## (0 0 1) triclinic KCl3 surface in #2, 22.8 Å thin film
r2SCAN results
mean distance to the nearest neighbour: 2.481 Å
distance between the film's outermost nuclei: 22.03 Å
shortest distance between two atoms: 2.130 Å

## rhombohedral ZrSe2 in #166, two-dimensional structure, 2-layer-thick film
HSE06+D3 results
mean distance to the nearest neighbour: 2.684 Å
height between the outermost atoms: 9.606 Å
mean spacing of the layers: 6.476 Å